First-principles data

| formula | symmetry | system | functional | remark | CBM depth below vacuum [eV] | observed |
|---|---|---|---|---|---|---|
| WMoS4 | C2/m | freestanding sheet, 1 layer | PBE+D3(BJ) | - | 4.01 | - |
| SnPb3Se2Te2 | C2/m | (100) facet, 14.4 Å film | vdW-DF-C09 | - | 3.54 | - |
| YN | - | film, in (001) orientation,, about 7 Å thick | PBEsol | - | 3.00 | - |
| baddeleyite TiO2 | - | (001) facet, 5.0 Å film | r2SCAN | - | 4.58 | TiO2 (phase not stated): electron affinity 4.2 eV (approximate, solar cell photoanode) |
| Ga3AlAs3Sb | Cm | (010) facet, 4.1 Å film | PBEsol | - | 3.74 | - |
| TlAlSSe | R3m | (11-20) surface, 7.3 Å film | LDA | - | 4.70 | - |
| CdZnP2S6 | C2 | sheet, 1 layer | HSE06 | - | 3.47 | - |
| BaSrZnAs2 | P3m1 | (11-20) surface, 6.6 Å film | LDA | - | 2.64 | - |
| Pb5S3Se2 | Immm | (010) facet, 9.2 Å film | PBEsol | - | 3.69 | - |
| Mg4PBr5 | P-62m | (10-10) facet, 13.6 Å film | PBE0@PBE | - | 2.67 | - |
| hexagonal LaCl3 | P63/m | (0001) surface, 10.8 Å film | PBEsol | - | 2.95 | - |
| Ga2Al2SbAs3 | R3m | (11-20) facet, 10.4 Å film | LDA | - | 4.36 | - |
| SnO | - | freestanding sheet | PBEsol | doubtful: the cells may differ in a second way, such as a distortion that only some of them made, so their differences needn't come from the stated change | 2.61 | - |
| InGaPAs | R3m | (11-20) facet, 12.4 Å film | PBE+D3(BJ) | - | 4.12 | - |
| ferroelectric orthorhombic HfO2 | - | (100) facet, 7.9 Å film | HSE06@PBE | - | 2.46 | HfO2 (phase not stated): electron affinity 2.5 eV |
| Al2Ge2O7 | C2/c | (001) facet, 4.6 Å film | PBEsol | - | 3.31 | - |